Calculated properties

| crystal | functional | result |
|---|---|---|
| {Ca9Y3}[Al3Mg3Sc2](Si12)O48:Ce | ΔSCF with PBEsol | optical emission energy 2.303 eV |
| {Ca9Lu3}[Al8](Si9Al3)O48:Ce phosphor | ΔSCF with PBEsol | optical emission energy 2.521 eV |
| {Ca10Lu1Y1}[Al3Sc3Mg2](Si12)O48:Ce phosphor | ΔSCF with PBEsol | optical emission energy 2.349 eV |
| {Lu11Y1}[Sc8](Al12)O48:Ce | VASP (LDA) | optical emission energy 2.654 eV; phonon-induced line width at 300 K 204 meV |